Computed values

r²SCAN+rVV10 predicts that the reaction H2S → SH* + H* (dissociative adsorption) on bare monoclinic WO3(001) (1.08 nm² cell) has a Bader charge of the reacting W atom at the transition state of 3.06 e, a Bader charge of the reacting O atom at the transition state of -1.18 e, a Bader charge of the reacting S atom at the transition state of -0.42 e and a Bader charge of the reacting H atom at the transition state of 0.52 e.